Computed values

CsCl-type IrAl, -0.5% biaxial strain in the (001) plane by r2SCAN -> orientationally averaged unscreened plasma frequency 4.351 eV, ab-plane unscreened plasma frequency 4.288 eV, ħω_p,c 4.475 eV, directionally averaged resistivity–mean free path product 24.33 10⁻¹⁶ Ω m², ρ_0λ within the basal plane 25.91 10⁻¹⁶ Ω m², ρ_0 × λ (∥ c) 21.68 10⁻¹⁶ Ω m²